DFT results

According to ωB97M-V//r2SCAN+rVV10, tBuOH adsorbed on α-quartz SiO2(0001) with 9.7 geminal silanols per nm² (non-dissociative adsorption, θ = 0.70 nm⁻²) (remark: the same calculation in r2SCAN+rVV10 missed its lab check) has an electronic adsorption energy ΔE_ads, exothermic negative of -0.68 eV.
According to r2SCAN+rVV10//rev-vdW-DF2, CH4/Ru(0001) (remark: the same calculation in rev-vdW-DF2 missed its lab check) has an adsorbate binding energy (negative = attractive) of -0.18 eV.
At the ωB97M-V//r2SCAN+rVV10 level, SiCl4 adsorbate on a bare α-Al2O3(1-102) slab (non-dissociative adsorption, θ = 0.82 nm⁻²) (remark: not checked against measurements; a bond of the surface opens) shows an electronic adsorption energy ΔE_ads, exothermic negative of -2.08 eV.
At the rev-vdW-DF2//r2SCAN+rVV10 level, CO at the CH3-terminated Si(111) surface, one CH3 per topmost Si (non-dissociative adsorption, θ = 0.87 nm⁻²) (remark: not checked against measurements) shows an electronic adsorption energy ΔE_ads, exothermic negative of -0.08 eV.
According to rev-vdW-DF2, C2H6 on unpassivated, bare Mo(110) (non-dissociative adsorption, θ = 0.89 nm⁻²) (remark: the same calculation in r2SCAN+rVV10 missed its lab check) has an electronic adsorption energy ΔE_ads, exothermic negative of -0.25 eV.
According to vdW-DF2, HNEtMe adsorbed on Ir(111), with a quarter layer of O in fcc hollows (2×2) (non-dissociative adsorption, θ = 0.98 nm⁻²) (remark: not checked against measurements) has an electronic adsorption energy ΔE_ads, exothermic negative of -1.19 eV.
According to RPBE//rev-vdW-DF2, CH3NCH2 adsorbed on Al-terminated Al3Ta(110) (remark: the same calculation in rev-vdW-DF2 missed its lab check) has an adsorbate binding energy (negative = attractive) of -0.66 eV and an E_f [CH4(g)/NH3(g)/H2(g) reference] of 2.66 eV.
According to vdW-DF2, Mo(CO)6 adsorbed on bare Cu(111) (coverage 1.14 per nm², intact) (remark: the same calculation in r2SCAN+rVV10 missed its lab check; at best metastable, as a reacted form is lower in r2SCAN+rVV10) has an electronic adsorption energy ΔE_ads, exothermic negative of -0.35 eV.
At the ωB97M-V//r2SCAN+rVV10 level, H2S adsorbed on GaN(0001), with three F for every four top Ga atoms (coverage 0.95 per nm², intact) (remark: not checked against measurements; the slab has an unscreened polarization field; a bond of the surface opens) shows an electronic adsorption energy ΔE_ads, exothermic negative of -1.48 eV.
At the rev-vdW-DF2 level, CoI2 adsorbed on Al/Co-terminated CoAl(110) (remark: this method missed its lab check) shows an adsorbate binding energy (negative = attractive) of -4.06 eV and a formation energy relative to Co(s), HI(g) and H2(g) of -2.98 eV.
According to rev-vdW-DF2//r2SCAN+rVV10, benzene adsorbed on Si0.5Ge0.5(100)-(2×1), with one H on each dimer atom (non-dissociative adsorption, θ = 0.82 nm⁻²) (remark: not checked against measurements; one random arrangement of the alloy) has an electronic adsorption energy ΔE_ads, exothermic negative of -0.28 eV.
At the HSE06-D3//r2SCAN+rVV10 level, CF2 on an amorphous HfO2 film surface with [OH] = 6.7 nm⁻² (non-dissociative adsorption, θ = 0.84 nm⁻²) (remark: not checked against measurements; partly dissociated, with a bond stretched by over 18%; one small patch, and a learned potential made the glass; at best metastable, as a reacted form is lower in r2SCAN+rVV10; a bond of the surface opens) shows an electronic adsorption energy ΔE_ads, exothermic negative of -1.65 eV.
At the optB88-vdW//rev-vdW-DF2 level, CH3F adsorbed on Si-terminated C54-TiSi2(111) (remark: the same calculation in rev-vdW-DF2 missed its lab check) shows an adsorbate binding energy (negative = attractive) of -0.23 eV and an E_f [CH4(g)/HF(g)/H2(g) reference] of 0.84 eV.
According to RPBE-D3//r2SCAN+rVV10, TiCl4 adsorbate on monoclinic ZrO2(001) bearing 7.5 bridging F per nm² from fluorination (non-dissociative adsorption, θ = 0.93 nm⁻²) (remark: not checked against measurements) has an electronic adsorption energy ΔE_ads, exothermic negative of -1.29 eV.
At the RPBE//rev-vdW-DF2 level, CH3CH(CH3)NH2 adsorbed on NiAl(110) exposing both Al and Ni atoms (remark: the same calculation in rev-vdW-DF2 missed its lab check) shows an adsorbate binding energy (negative = attractive) of -0.41 eV and an E_f [CH4(g)/NH3(g)/H2(g) reference] of 2.15 eV.
At the r2SCAN+rVV10//rev-vdW-DF2 level, BHCl2/Rh(111) (remark: the same calculation in rev-vdW-DF2 missed its lab check; the slab's lower magnetic state isn't used) shows an adsorbate binding energy (negative = attractive) of -2.18 eV and an E_f [HCl(g)/BH3(g)/H2(g) reference] of -3.95 eV.
At the rev-vdW-DF2 level, CH3CHCH2 adsorbed on Al-terminated Al3Ti(110) (remark: this method missed its lab check) shows an adsorbate binding energy (negative = attractive) of -0.41 eV and a formation energy with CH4(g) and H2(g) as reference states of 2.42 eV.
At the vdW-DF2 level, OH adsorbed on TiN(111), with a full layer of NH in the places of the next N (coverage 1.08 per nm², intact) (remark: not checked against measurements; an idealized termination; a bond of the surface opens) shows an electronic adsorption energy ΔE_ads, exothermic negative of -3.42 eV.
At the r2SCAN+rVV10 level, CH3F on β-Si3N4(0001) with surface coverages of 6.0 NH2/nm² and 6.0 NH/nm² (non-dissociative adsorption, θ = 0.67 nm⁻²) (remark: not checked against measurements) shows an electronic adsorption energy ΔE_ads, exothermic negative of -0.29 eV.
At the r2SCAN+rVV10//rev-vdW-DF2 level, SiBrCl3 on Si-terminated tetragonal WSi2(112) (remark: the same calculation in rev-vdW-DF2 missed its lab check) shows an adsorbate binding energy (negative = attractive) of -0.46 eV and a formation energy w.r.t. HCl(g) + SiH4(g) + HBr(g) + H2(g) of -3.73 eV.
At the r2SCAN+rVV10 level, AlN(0001) with NH2 on three of every four top Al atoms and NH3 on the fourth, with adsorbed ClF3 (non-dissociative adsorption, θ = 1.00 nm⁻²) (remark: not checked against measurements; the slab has an unscreened polarization field; at best metastable, as a reacted form is lower in r2SCAN+rVV10) shows an electronic adsorption energy ΔE_ads, exothermic negative of -0.98 eV.
According to RPBE//rev-vdW-DF2, F(ads) as an atomic adsorbate on Si-terminated CoSi2(111) (remark: the same calculation in rev-vdW-DF2 missed its lab check) has an adsorbate binding energy (negative = attractive) of -4.53 eV and a formation energy with HF(g) and H2(g) as reference states of -0.85 eV.
According to r2SCAN+rVV10, acetylacetone (enol) adsorbed on θ-TaN(0001), with a full layer of NH in the places of the next N (non-dissociative adsorption, θ = 1.12 nm⁻²) (remark: not checked against measurements; an idealized termination) has an electronic adsorption energy ΔE_ads, exothermic negative of -0.65 eV.